- LaSiBi (space group No. 63): r2SCAN+rVV10 cell volume per atom 27.9 Å³ per atom